Computed values

At the PBEsol ΔSCF on r2SCAN+rVV10 geometries level, a C atom (bonded to 2 N, and to Si of the surface) of intact adsorbed 1,3-dimethylimidazol-2-ylidene on amorphous SiO2 with 4.1 F per nm² (coverage 0.69 per nm²) (remark: its lab check passed, but had no case like this; one small patch, and a learned potential made the glass; the surface is metastable, as it has a lower form) shows a C 1s BE (vs. E_vac of the adsorbate-free surface, one-point calibration to experiment) of 292.29 eV.
According to PBEsol ΔSCF on r2SCAN+rVV10 geometries, a C atom (in C10H24N3W; bonded to N and 3 C; C-N 1.50 Å, C-C 1.53 to 1.54 Å) of the adsorbed product of the step O-H* + W(NtBu)2(NMe2)2 → O-W(NtBu)2(NMe2)* + HNMe2 on OH-terminated m-HfO2(-111) (terminal OH: 2.3 nm⁻², bridging OH: 2.3 nm⁻²) (surface coverage 0.76 nm⁻²) (remark: its lab check passed, but had no case like this; the product may have lower forms) has a C 1s BE (vs. E_vac of the adsorbate-free surface, one-point calibration to experiment) of 290.66 eV.
At the r2SCAN ΔSCF on r2SCAN+rVV10 geometries level, a C atom (bonded to H and 2 C, and to Ru of the surface) of intact adsorbed 2,2,6,6-tetramethyl-3,5-heptanedione (enol) on bare Ru(0001) (coverage 0.63 per nm²) (remark: its lab check passed, but had no case like this) shows a C 1s core-level binding energy relative to EF (calibrated against one experimental peak) of 284.19 eV.